First-principles data

indium tungsten oxide InWO4 (Cmmm) by r²SCAN+U -> density-of-states mass of conduction electrons 2.8 m0, effective density of states in the conduction band at 300 K 1.2e+20 per cm³, CB1–CB2 separation within the CBM spin channel 0.22 eV, exchange splitting between the conduction band minima of the two spin channels 0.34 eV, effective mass (holes) 1.2 m0, valence-band density-of-states effective mass 1.7 m0
lithium selenoindate (R-3m) by r2SCAN meta-GGA -> density-of-states mass of conduction electrons 0.89 m0, effective density of states in the conduction band at 300 K 2.1e+19 per cm³, CB1–CB2 separation 2.68 eV, effective mass (holes) 0.67 m0, valence-band density-of-states effective mass 3.7 m0, N_v at 300 K 1.8e+20 per cm³